First-principles data

| Formula | Space group | System | Functional | Remark | Result |
|---|---|---|---|---|---|
| BaSe₃ | P-42₁m, no. 113 | neutral Vac_Se defect (6-fold site), 32-atom supercell, Se-rich conditions | TPSS | doubtful: it includes the strain energy of another functional's geometry | formation energy 0.89 eV |
| TaW | Cmmm, no. 65 | neutral Nᵢ defect, calculated in a cell of 32 atoms | PBE | - | largest displacement magnitude among host-lattice atoms 0.326 Å |
| MoTe₄W | P-3m1, no. 164 | Nb_W defect, 1 in every 6 substituted | LDA | doubtful | net spin magnetization integrated over the cell 0.430 μ_B; highest spin moment of any atom 0.093 μ_B |
| Cu₂IN | C2, no. 5 | - | RPBE | - | electronic DOS in a window of about ±0.2 eV centered on the Fermi energy 0.797 states/eV per atom; mean magnitude of the group velocity on the Fermi surface 2.992 10⁵ m/s |